r2SCAN+rVV10 gives initially bare hexagonal La2O3(0001) after adsorption of 3.3 HBr per nm² (1.20 nm^2 surface supercell) (remark: a rebuilt layer, which a real surface needn't reach) an avg. Bader partial charge, added Br on 3 La of -0.75 e and a d_Br-La (avg.), added Br bound to 3 La of 3.183 Å.